Calculated properties

| compound | symmetry | functional | result | measured |
|---|---|---|---|---|
| Zr4SnGeC2 | P-6m2, No. 187 | DFT-r2SCAN | imaginary dielectric function ε2 (interband only) at 0.5 eV 50; imaginary dielectric function ε2 (interband only) at 0.75 eV 27; imaginary dielectric function ε2 (interband only) at 1 eV 23; imaginary dielectric function ε2 (interband only) at 1.25 eV 21; imaginary dielectric function ε2 (interband only) at 1.5 eV 21; imaginary dielectric function ε2 (interband only) at 2 eV 18 | - |
| CaMo2O4 | Cmcm, No. 63 | r2SCAN+U | shortest Mo–O bond length 2.08 Å; shortest Ca–O bond length 2.27 Å | - |
| cupric selenite | C2/m, No. 12 | r2SCAN+U+rVV10 | number of electrons in occupied 3d states per Cu atom 9.2; normalized first moment of the occupied Cu 3d projected density of states about the VBM -3.78 eV; number of electrons in occupied 4p states per Se atom 2.1; normalized first moment of the occupied Se 4p projected density of states about the VBM -5.20 eV; number of electrons in occupied 2p states per O atom 5.0; normalized first moment of the occupied O 2p projected density of states about the VBM -3.40 eV | - |
| SrCaZn2 | Pmc21, No. 26 | DFT-r2SCAN | plasma frequency ωp 3.67 eV; √⟨v_F²⟩ 4.64 ×10⁵ m/s; product of resistivity and mean free path 18.8 ×10⁻¹⁶ Ω m²; minimum unscreened plasma frequency 2.46 eV; maximum plasma energy ħω_p 5.19 eV; figure of merit ρλ along the optimal transport axis 10.4 ×10⁻¹⁶ Ω m² | - |
| Ir2VGa | P4/mmm, No. 123 | DFT-r2SCAN | ρλ figure of merit along the worst transport axis 15.0 ×10⁻¹⁶ Ω m² | - |
| ZrFe2SiC | Cmcm | DFT-r2SCAN | average partial charge on zirconium by Bader partitioning 1.89 e; average partial charge on iron by Bader partitioning 0.09 e; average partial charge on silicon by Bader partitioning -0.46 e; average partial charge on carbon by Bader partitioning -1.61 e | - |
| ScPSe4 | P-1, No. 2 | r2SCAN+rVV10 | second-order elastic constant C44 6.4 GPa; second-order elastic constant C55 11.1 GPa; second-order elastic constant C66 18.9 GPa; second-order elastic constant C14 2.2 GPa; second-order elastic constant C15 -5.4 GPa; second-order elastic constant C16 -17.7 GPa | - |
| BeCN2 | I-4m2, No. 119 | r2SCAN shifted to the HSE06 gap | index of refraction at 589 nm for light polarized perpendicular to the c-axis 1.64; RI at 589 nm (along c) 2.47 | - |
| Dy3Sc2S7 | C2/m | DFT-r2SCAN | colour parameter L* 50; CIE a* -3; CIE b* -9; CIELAB chroma 9 | - |
| Li10Mg4O9 | P42/nmc, No. 137 | DFT-r2SCAN | effective mass of electrons 0.59 m₀ | - |
| cupric ferrite | P4122, No. 91 | r2SCAN+U | hull distance 43 meV/atom; volumetric mass density 5.37 g/cm³ | CuFe2O4 (phase not stated): density 5.42 g/cm³ (X-ray density) |
| Sc3PtCu2 | P-3m1, No. 164 | DFT-r2SCAN | number of electrons in occupied 3d states per Sc atom 1.9; mean energy of the filled scandium 3d states measured from the Fermi level -2.27 eV; number of electrons in occupied 5d states per Pt atom 9.0; mean energy of the filled platinum 5d states measured from the Fermi level -3.99 eV; number of electrons in occupied 3d states per Cu atom 9.7; mean energy of the filled copper 3d states measured from the Fermi level -3.28 eV | - |
| Ba2TeI2 | P-3m1, No. 164 | r2SCAN+rVV10 | energy separation ΔE to the next valence band 0.00 eV | - |
| Pt5Bi8I3 | C2/m, No. 12 | r2SCAN+rVV10 | calculated band-gap energy (incl. SOC) 0.00 eV | - |
| Ag5Al2 | C2/m, No. 12 | DFT-r2SCAN | volume-specific absorption cross-section σ_abs/V of a small sphere in H₂O (400–700 nm) 19 μm²/μm³; volume-specific absorption cross-section σ_abs/V of a small sphere in H₂O (700–1350 nm) 3.1 μm²/μm³ | - |
| Ir2MoSi | P4/mmm, No. 123 | DFT-r2SCAN | unscreened intraband plasma energy 3.72 eV; smallest principal value of unscreened ħω_p 3.55 eV; solar-weighted absorptance of an optically thick sample 44 %; visible transmittance T_vis at a film thickness of 10 nm 16 %; hyperbolic bandwidth 0.00 eV; mean imaginary dielectric constant ε₂ due to interband transitions at wavelengths of 800 to 2500 nm 33 | - |